Calculated properties

formula; symmetry; theory; remark; formation energy [eV/atom]
ordered In0.7Ga0.1Al0.2P0.6As0.4; C2, no. 5; r2SCAN meta-GGA; -; -0.43
PdNi5; P-3m1; vdW-DF2; doubtful: it includes the strain energy of another functional's geometry; 0.14
ordered CaTa0.5Nb1.5Ru3; I4mm, no. 107; SevenNet-l3i5 (machine-learned potential); -; -0.23
La3CePt16In4; P-43m, no. 215; MACE-MPA-0 (machine-learned potential); -; -0.84
AgAl2In3Se8; P-4; r2SCAN meta-GGA; -; -0.76
Mn2ZnC; R-3m, no. 166; DFT (PBEsol); -; -0.09
TaSn2; Fddd, no. 70; r2SCAN+SOC; doubtful: it includes the strain energy of another functional's geometry; 0.01
U2SbN2; P-3m1, no. 164; DFT-LDA; doubtful: it includes the strain energy of another functional's geometry; -1.20
Nb3Se2; I4/mmm, no. 139; HSE06+D3(BJ); doubtful: it includes the strain energy of another functional's geometry; -0.72
Bi2SbTe; R-3m, no. 166; rev-vdW-DF2; doubtful: it includes the strain energy of another functional's geometry; -0.03
SrCaY4O8; F-43m; r2SCAN meta-GGA; -; -3.67
Mn2Fe2Ni3; R3m, no. 160; r2SCAN meta-GGA; -; 0.03